DFT results

Si2CSn (Fmm2), -1.5% biaxial strain in the (010) plane by DFT-PBEsol → energy relative to the unstrained structure 5.553 meV per atom, avg. in-plane stress (+ = tension) -3.268 GPa